alpha-quartz silicon dioxide in P3221, defect pair of an O interstitial and an O interstitial, charge 0, spin 1, about C1 symmetry, nucleus: O with 1 O at 1.20 Å, part of the defect, 1.2 Å from the atom with the most spin / HSE06 / net p spin on the atom (in its PAW sphere) 0.768 electrons
monoclinic hafnia in P21/c, defect pair of the O vacancy and In replacing Hf, charge +2, spin 1/2, on the O site with 3 Hf at a mean 2.08 Å, about C1 symmetry, nucleus: O with 3 Hf at 2.04 to 2.20 Å, 2.5 Å from the atom with the most spin / HSE06 / net p spin on the atom (in its PAW sphere) 0.118 electrons